SevenNet-0 (machine-learned potential) run on tetragonal KNaTa2O6 (#123) finished: volume = 12.9 Å³/atom